We ran DD-PBE0 on HSE06 geometries on Os on Hf's site in monoclinic HfO2 (P21/c) (charge -3, spin 1/2, about C1 symmetry, nucleus: Hf with 7 O at 2.06 to 2.32 Å and 1 Os at 2.62 Å, 2.62 Å from the atom with the most spin) (remark: this charge is never the stable one) and found that its net spin on the atom (in its Voronoi cell) is -0.029 electrons.